Computed values

r2SCAN+U run on CrFe₃Mg₂O₈ (R3̄m) finished: maximum magnetic moment on an individual atom = 4.02 μB, magnetisation μ0M = 0.93 T, energy gain of the FM state over the most stable alternative spin configuration = -27 meV per magnetic atom
r2SCAN+U run on MnBa₂PoO₆ (Fm3̄m) finished: maximum magnetic moment on an individual atom = 2.85 μB, magnetisation μ0M = 0.00 T, energy gain of the FM state over the most stable alternative spin configuration = -29.8 meV per magnetic atom